First-principles data

a Ge dangling bond (backed by two Si and one Ge) with added NH2 near the interface of SiO2 on relaxed Si0.25Ge0.75(001), 1.4 Å into the Si0.25Ge0.75 from interface 1; r²SCAN (remark: one site in one model; the site was built around H, so may be tight; a lower structure may be missing; the passivant also bonds to other atoms; its depth differs with its charge; not checked against measurements); passivation reaction energy (negative if exothermic) exchanging atoms with N2 molecules and H2 molecules (Fermi level at mid-gap of Si0.25Ge0.75): -1.24 eV; passivation reaction energy (negative if exothermic) from NH3, releasing 1/2 H2 (Fermi level at mid-gap of Si0.25Ge0.75): -0.25 eV
Si dangling bond (backed by two Si and one O) with added NH2 near the interface of La-doped HfO2/SiO2 on Si(001), 0.4 Å inside the Si from interface 4, where its bottom (001) surface meets SiO<sub>2</sub>; HSE06 (remark: one site in one model; the site was built around H, so may be tight; a lower structure may be missing; its depth differs with its charge; not checked against measurements); passivation reaction energy (negative if exothermic) exchanging atoms with N2 molecules and H2 molecules (Fermi level at mid-gap of Si): -2.89 eV; passivation reaction energy (negative if exothermic) from NH3, releasing 1/2 H2 (Fermi level at mid-gap of Si): -1.78 eV